{"compound": "wurtzite GaN", "system": "Mn_Ga-F_N complex, N↑ − N↓ equivalent to 4 μB at q = 0 and 5 μB at q = -1", "method": "HSE06", "remark": "one charge is never the lowest (negative U); may be a broken-symmetry spin state; it has rearranged away from the named sites; such energies were too low in their lab check", "optical ionization energy (vertical) for electron detrapping from charge -1 [eV]": 1.57, "vertical emission energy for radiative capture of a hole by the defect in charge state -1 [eV]": 1.64}